Within r²SCAN+rVV10, a trigonal BaS₄Zn₃(101̄4) slab (space group #152) is found to have a surface energy of 0.7 J/m2.
triclinic V₂O₅·3H₂O (space group #1) was studied in DFT (r2SCAN), where its energy of formation equals -1.6 eV/atom.
Within hybrid DFT (HSE06), Sb2O5 (space group Pccn) is found to have a theoretical band gap of 2.7 eV. In the lab, Sb2O5 (phase not stated) shows a band gap of 3.0 eV (anodic passive film on the metal).
Within r²SCAN+rVV10, tetragonal As₄Ga₅Sb (space group #82) is found to have a volume of 24 Å³/atom.